{"formula": "Ca2Al3Sn", "sg": "R-3m", "xc": "DFT (r2SCAN)", "width of the photon-energy range with hyperbolic dispersion [eV]": 0.00, "average interband dielectric loss factor ε″ over the 800–2500 nm band": 40}
{"formula": "tetragonal Ba2Au4In3Ga", "sg": "P-4m2, No. 115", "xc": "DFT (r2SCAN)", "spectral reflectance R(λ) at 450 nm [%]": 64, "spectral reflectance R(λ) at 550 nm [%]": 67, "spectral reflectance R(λ) at 633 nm [%]": 70, "spectral reflectance R(λ) at 650 nm [%]": 70}
{"formula": "Cu2MgF6", "sg": "Pnnm", "xc": "r2SCAN+U", "ΔE_f [eV/atom]": -2.49}
{"formula": "monoclinic CuPtTeO6", "sg": "C2/c, No. 15", "xc": "DFT (r2SCAN)", "m*_h,b [m₀]": 2.0, "effective mass of holes at 13° to the ab-plane normal [m₀]": 2.7, "effective mass of holes at 13° to the a-axis [m₀]": 4.5}
{"formula": "orthorhombic NiRh2Te2", "sg": "Ibam, No. 72", "xc": "DFT (r2SCAN)", "real part of the dielectric constant at a wavelength of 633 nm": -0.58, "imaginary part of the dielectric function at 633 nm": 25}
{"formula": "monoclinic PbPuBr6", "sg": "C2/m, No. 12", "xc": "r2SCAN+rVV10", "in-plane m_h* [m₀]": 0.69, "hole DOS mass m_dh [m₀]": 1.4, "VB effective density of states at 300 K [cm^-3]": 4.1e+19, "ΔE to next VB (same spin) [eV]": 0.35, "energy separation between the spin-up and spin-down valence-band maxima [eV]": 0.36}
{"formula": "monoclinic Li3In(AsO4)2", "sg": "C2/m, No. 12", "xc": "DFT (r2SCAN)", "ΔE_f [eV/atom]": -1.85}
{"formula": "orthorhombic NaAgCaCl4", "sg": "Imma, No. 74", "xc": "r2SCAN+rVV10", "atomic volume [A^3/atom]": 25.6}